First-principles data

DD-RSH-CAM run on baddeleyite (zirconium dioxide), Zr-site K (remark: the carriers may be the host's own; a charge may not be stable) finished: trap level E_t − E_v (0/+) = 1.38 eV, trap depth E_c − E_t (0/+) = 4.91 eV
PBEsol ΔSCF on r2SCAN+rVV10 geometries run on amorphous InGaZnO4 with 6.9 OH per nm², surface O atom (bonded to Ga, and to W of the adsorbate; 0.5 Å below the adsorbate-free surface's top heavy atom) beside the adsorbed product of the step O-H* + WF6 → O-WF5* + HF, coverage 0.86 per nm² (remark: its lab check passed, but had no case like this; one small patch, and a learned potential made the glass; the surface is metastable, as it has a lower form; the product may have lower forms) finished: O 1s core-electron binding energy (CEBE) from the adsorbate-free substrate's vacuum level on a scale anchored to one measured line = 536.57 eV, O 1s core-level shift with respect to the substrate line = 1.93 eV
r2SCAN+rVV10//rev-vdW-DF2 run on Al(CH3CH(CH2)CH3)2(acac)/CoAl(110) (Al/Co-terminated), acac: acetylacetonate (remark: the same calculation in rev-vdW-DF2 missed its lab check; the slab's lower magnetic state isn't used) finished: E_ads (negative if bound) = -2.36 eV, formation energy (reference phases: Al(s), CH4(g), H2O(g), H2(g)) = 7.41 eV
rev-vdW-DF2//r2SCAN+rVV10 run on bare TiN(100), dicarbonyl(methylcyclopentadienyl)(nitrosyl)molybdenum adsorbed on a full inhibitor layer of acetic acid (bound by AcOH → C2H3O2* + ½ H2; 5.6 per nm²), 1.78 nm² cell (remark: not checked against measurements; its electronic state is in doubt) finished: molecular adsorption energy (negative if bound) = -0.40 eV
DFT-HSE06 run on O on N's site in a stack of monoclinic HfO2(010) between TiN(001) electrodes with 7.5 more O per nm², at a depth of 4.4 Å into the electrode from interface 1, bonded to 6 Ti, 9.4×10¹³ cm⁻² (remark: one site in one model) finished: Bader charge on O = -1.45 e
PBEsol (partly with r2SCAN force constants) + T-matrix run on silicon, interstitial Ni atom, neutral charge state (remark: not checked against measurements; rough, as an atom is too loosely held to be harmonic) finished: frequency of resonant phonon scattering = 1.6 THz
r2SCAN+rVV10 with HSE06 band edges run on gallium antimonide, Ga-site Zr, atoms exchanged with reservoirs of the pure elements (remark: an unsure finite-size correction; not checked against measurements) finished: defect formation energy E^f for a mid-gap Fermi level = 1.28 eV, thermodynamically stable charge state at E_F = E_VBM + E_g/2 = 0.00 e
HSE06 on r2SCAN geometries run on a-InZnO (In:Zn = 2:1), O atom (bonded to 2 In and 2 Zn at 2.01 to 2.15 Å), quenched structure 1, no defects (remark: such values missed their lab check; a learned potential made the glass) finished: ¹⁷O QCC (C_Q) = -2.31 MHz
r2SCAN+rVV10 run on a-Si3N4 with an areal density of 4.3 per nm² for NH2 and 4.3 per nm² for NH, (ethylcyclopentadienyl)(pyrrolyl)ruthenium adsorbed on a full inhibitor layer of acetic acid (bound by AcOH + NH2* → C2H3O2* + NH3; 4.3 per nm²), surface cell area 1.16 nm² (remark: not checked against measurements; one patch of a glass that a learned potential made; the slab has a lower form) finished: molecular adsorption energy (negative if bound) = -0.86 eV
DFT-r2SCAN run on α-quartz silicon dioxide (space group P3_221), Si-site B finished: number of singly occupied orbitals in the 0 charge state = 1, number of singly occupied orbitals in the -1 charge state = 0.0
r2SCAN on r2SCAN+rVV10 geometries run on 180° domain wall parallel to (11-20) in Al0.750Mg0.125Zr0.125N (wurtzite, P6_3mc), {11-20} inversion domain boundary, 240 sites, one random draw of the alloy disorder (remark: not checked against measurements) finished: domain wall formation energy per unit area = 251 mJ/m², mean domain-wall motion barrier (rigid planar wall, one step) = 187 mJ/m²
DLPNO-CCSD(T)/CBS//B3LYP-D4 plus ωB97M-V/SMD solvation with no outer waters run on the aqueous equilibrium [SiF3(OH)2]⁻ + HF ⇌ [SiF4(OH)]⁻ + H2O (remark: not checked against measurements, and ωB97M-V/SMD's mean absolute error on binding constants is 8.1 log units) finished: base-10 logarithm of the equilibrium constant at 25 °C = 7.0
RPBE//rev-vdW-DF2 run on Ti(N(CH3)2)4 adsorbed on Si-terminated C49-TiSi2(021) (axes a < c < b) (remark: the same calculation in rev-vdW-DF2 missed its lab check) finished: E_ads (negative if bound) = 0.77 eV, formation energy (reference phases: Ti(s), CH4(g), NH3(g), H2(g)) = 8.49 eV
DFT-HSE06 run on monoclinic hafnia (space group P2_1/c), interstitial C atom, μ_tot(q = +3) = 1 μB, μ_tot(q = +2) = 0 μB, q = +2 in a metastable atomic configuration (remark: one charge is never the lowest (negative U)) finished: mass-weighted displacement ΔQ between charge states +3 and +2 = 3.28 amu^½ Å, largest single-atom relaxation between charge states +3 and +2 = 0.31 Å
DFT-HSE06 run on α-germanium monotelluride (space group R3m), Ge-site Co finished: distance between Co and its nearest neighbor Te in the 0 charge state = 2.69 Å, cobalt displacement from the lattice site in the 0 charge state = 0.07 Å, distance between Co and its nearest neighbor Te in the -1 charge state = 2.67 Å, cobalt displacement from the lattice site in the -1 charge state = 0.08 Å
PBE0-D3(BJ)//ωB97X-D3(BJ) run on SiCl(CH3)3 + SiH3N(CH3)2 → SiCl(CH3)2(N(CH3)2) + SiH3CH3 ligand-transfer reaction in the gas phase (remark: not checked against measurements) finished: Δ‡H at 298 K (singlet PES, referenced to separated reactants) = 166.8 kJ mol⁻¹
PBEsol ΔSCF on r2SCAN+rVV10 geometries run on adsorbate-free Co(0001), surface Co atom (bonded to 9 Co, and to O of the adsorbate; 0.2 Å above the adsorbate-free surface's top heavy atom) beside intact adsorbed EtOH, areal coverage of 1.19 per square nanometer (remark: about the mean of a spin-split line) finished: Co 2p3/2 core-level shift with respect to the substrate line = -0.14 eV
transition-state theory on r2SCAN+rVV10 run on hydrogen-free a-SiOC containing 9 at.% carbon (Si42C10O64 cell), one Kr atom, at the bottleneck of one simulation cell, within a ring of 10 Si, 1 C and 9 O, centered 2.31 Å from the nearest atom of the unperturbed glass, shortest contact Kr···O 2.62 Å (remark: not checked against measurements; the glass is a bond-switching model; may hold only below about 10^4 Pa; uncertain by an order of magnitude or more; a real film may be far more permeable) finished: log₁₀[P/(mol m⁻¹ s⁻¹ Pa⁻¹)] (that cell, dilute gas, 25 °C) = -37.7
transition-state theory on optB88-vdW//r2SCAN+rVV10 run on a-Al2O3 with a surface OH coverage of 7.2 per nm², MoO2Cl2 adsorbed on a full inhibitor layer of ethanol (bound by EtOH + OH* → C2H5O* + H2O; 5.4 per nm²), less one molecule per cell,, surface cell area 1.11 nm² (remark: not checked against measurements; one patch of a glass that a learned potential made; the slab has a lower form; with estimated vibrations) finished: activation energy for molecular desorption from the Arrhenius equation at 400 °C = 1.02 eV, log10 of the molecular desorption rate constant in s⁻¹ at 250 °C = 8.5, log10 of the molecular desorption rate constant in s⁻¹ at 400 °C = 10.7, log10 of the molecular desorption rate constant in s⁻¹ at 550 °C = 12.1
PBE0-D3(BJ) on r2SCAN+rVV10 geometries run on OSG network (SiCOH) of composition Si30C10O55H30 with a third as many CH3 groups as silicon atoms, reaction Si-CH3 + NH3 → Si-NH2 + CH4 of one molecule with one Si-CH3 bond, lowest among the bonds of this kind examined (remark: the same calculation in r2SCAN+rVV10 missed its lab check on reaction energies; the glass is a bond-switching model) finished: reaction energy (relative to the gas-phase molecule and pristine glass, by-product in the gas phase, negative if exothermic) = -0.79 eV
DFT-r2SCAN run on HZO (space group Pc), Mg-N pair (Mg_Hf–N_O), polar orthorhombic phase, Hf and Zr in alternate (001) planes, charge -1, on the O site with 2 Hf at 2.04 to 2.14 Å and 1 Zr at 2.17 Å, atom: O with 1 N at 1.52 Å, 1 Mg at 1.97 Å and 1 Zr at 2.12 Å, 1.5 Å from the defect finished: net Bader charge on O in the ground state = -0.95 e, defect-induced change in the Bader charge on oxygen = 0.37 e
DFT-PBEsol run on cluster of 3 tungsten atoms on a (0001)-oriented 4H-SiC substrate passivated with one H per uppermost Si atom, putative global minimum, including any reaction with the surface (remark: the same calculation in r2SCAN+rVV10 missed its lab check; it reacts with the surface, and a lower structure may well be missing) finished: cluster binding energy per atom vs. separated adatoms on the surface (positive = bound) = 2.00 eV, formation energy per atom with respect to bulk metal = 3.24 eV, cluster binding energy per atom with respect to atoms in vacuum (> 0 if bound) = 5.90 eV
rev-vdW-DF2 run on CH3NCHCH* on Co/Si-terminated CoSi(100) finished: net Bader charge of the adsorbate = -0.95 e, work function shift on adsorption at 1 adsorbate per 1.17 nm² = -0.56 eV, largest harmonic frequency of the adsorbed species = 3001 1/cm
HSE06 on r2SCAN+rVV10 geometries run on defect-pyrochlore CaHfO3, stress-free, space group P1 (remark: not checked against measurements; the defect-pyrochlore cell is probably only metastable; the defect-pyrochlore cell is partly reconstructed; the defect-pyrochlore cell's phonons weren't tested) finished: calculated VBM–CBM gap = 4.78 eV